According to PBEsol, AgLiAsCl (space group No. 59) has a volume of 19.7 Å³ per atom. According to GW (G0W0 from PBE), Sn3SiO8 (space group C2/m) has a calculated smallest direct gap of 3.095 eV.